DFT results

MoSi<sub>2</sub>(101)/IrGe(001) | r2SCAN+rVV10 | work of separation: 3.25 J/m² | shortest distance across: 2.32 Å | contact potential: 0.309 eV
Fm-3m Cu(111) on P63/mmc AlTi4N3(0001) | r2SCAN+rVV10 | work of separation: 4.32 J/m² | shortest distance across: 2.47 Å | contact potential: -0.0757 eV
Ag(001)–TaN-terminated ε-TaN-structured TaN(11−21) interface | r2SCAN+rVV10 | work of separation: 2.02 J/m² | work of adhesion (at most twice the metal's surface energy): 2.02 J/m² | contact angle: 56.1 degrees | spacing: 2.17 Å
SiC<sub>2</sub>N<sub>4</sub>(110)/Y<sub>2</sub>SiO<sub>5</sub>(20-1) | r2SCAN+rVV10 | work of separation: 0.806 J/m² | shortest distance across: 1.60 Å | interface dipole: -0.0113 eV
YCo<sub>5</sub>(10-10)/CaPdF<sub>6</sub>(01-12) | r2SCAN+rVV10 (remark: this method failed a lab check: work of separation) | work of separation: 6.63 J/m²
In(001)/Hf<sub>2</sub>Si(001) | r2SCAN+rVV10 | work of separation: 2.61 J/m² | shortest distance across: 2.96 Å | contact potential: -0.322 eV
rhombohedral LaAlO<sub>3</sub>(10-14)/La<sub>2</sub>Hf<sub>2</sub>O<sub>7</sub>(110) | r2SCAN+rVV10 | work of separation: 1.05 J/m² | shortest distance across: 2.04 Å | interface dipole: 0.606 eV
Ti<sub>2</sub>O<sub>3</sub>(0001)/ZnTe(111)A, fit 2 | r2SCAN+rVV10 (remark: this method failed a lab check: work of separation) | work of separation: 1.04 J/m²
SnS(100)/trigonal SiO<sub>2</sub>(10-10) | r2SCAN+rVV10 | work of separation: 0.761 J/m² | shortest distance across: 1.99 Å | interface dipole: -1.34 eV
hexagonal GaN(11-20)/TiO<sub>2</sub>(112) [I4<sub>1</sub>/amd] | r2SCAN+rVV10 | work of separation: 1.98 J/m² | shortest distance across: 1.85 Å | interface dipole: -0.856 eV
Cu<sub>2</sub>ZnGeSe<sub>4</sub>(001)/InVO<sub>4</sub>(011) | r2SCAN+rVV10 | work of separation: 0.514 J/m² | shortest distance across: 1.97 Å | interface dipole: -0.408 eV
K<sub>2</sub>S<sub>3</sub>(110)/ZnSb(001) | r2SCAN+rVV10 | work of separation: 0.414 J/m² | shortest distance across: 2.42 Å | interface dipole: -1.44 eV
YB<sub>4</sub>(110)/CaF<sub>2</sub>(111) | r2SCAN+rVV10 (remark: this method failed a lab check: work of separation) | work of separation: 0.852 J/m²
Co<sub>2</sub>MnSn(111)/cubic TaN(100), fit 2 | r2SCAN+rVV10 | work of separation: 3.30 J/m² | shortest distance across: 1.92 Å | contact potential: 1.08 eV
P-3m1 SrZn2P2(0001) on Fm-3m MgS(100), fit 2 | r2SCAN+rVV10 | work of separation: 0.705 J/m² | shortest distance across: 2.48 Å | interface dipole: 0.847 eV
InSb(110)/LuNbO<sub>4</sub>(110) | r2SCAN+rVV10 | work of separation: 0.447 J/m² | shortest distance across: 2.28 Å | interface dipole: 0.590 eV